* ordered Cd₀.₅Zn₀.₅Mo₀.₅W₀.₅O₄ (space group P2, monoclinic): GGA-PBEsol average distance between W and its 4 nearest neighbours 1.847 angstrom, average distance between Mo and its 4 nearest neighbours 1.854 angstrom